{"formula": "reaction 1/2 [RhCl(CO)2]2(g) + 1/4 N2H4(g) → Rh(s) + 2 CO(g) + 1/4 N2(g) + HCl(g)", "xc": "r2SCAN+rVV10//rev-vdW-DF2", "remark": "this method missed its lab check, putting depositions too far uphill", "Gibbs reaction energy at 200 °C, all gases at 1 bar each [eV]": -0.09, "Gibbs reaction energy at 300 °C, all gases at 1 bar each [eV]": -0.43}